Simulation summary

Crystal; Symmetry; Case; Theory; Result
osmium; P6_3/mmc; iron diffusion by exchange with a vacancy, replacing osmium, with an osmium-site vacancy as its partner; RPBE on r2SCAN geometries; magnetic moment of Fe (at the transition state) 1.59 μB
divanadium nitride; P-31m; iron diffusion by exchange with a vacancy, replacing vanadium, with a vanadium-site vacancy as its partner; RPBE on r2SCAN geometries; magnetic moment of Fe (in the lowest state) 1.65 μB
titanium carbosilicide; P6_3/mmc; interstitial iron diffusion; PBEsol on r2SCAN geometries; magnetic moment of Fe (in the lowest state) 0 μB